Computed values

CH3C(CH)OH(a) → CH2C(CH)OH(a) + H(a) on the Ru(10-15) facet by r2SCAN+rVV10//rev-vdW-DF2 (remark: not checked against measurements) → ΔE_rxn (species adsorbed separately) -0.37 eV